Simulation summary

## Ag₃Al₅ [P4mm]
HSE06 results
computed bandgap: 0.0 eV

## Ir2RhAl3 [Cmmm], +1% biaxial strain in the (001) plane
MACE-MPA-0 (machine-learned potential) results
remark: without LO-TO splitting
maximum zone-center phonon frequency (no LO-TO splitting): 321 cm^-1

## La3YO [Pm-3m], on the lattice of La3InO
HSE06 results
computed bandgap: 0.0 eV

## BaHf₂As₂ [I4/mmm]
r²SCAN results
near-Fermi-level density of states (DOS, window half-width ≈ 0.2 eV): 0.662 states/eV per atom
free-carrier plasma energy averaged over all directions: 3.957 eV
bare in-plane plasma frequency ω_p,ab: 4.039 eV
intraband plasma frequency ω_p (E ∥ c): 3.788 eV
orientationally averaged ρλ figure of merit: 15.57 10⁻¹⁶ Ω m²
(ρλ)_ab: 14.61 10⁻¹⁶ Ω m²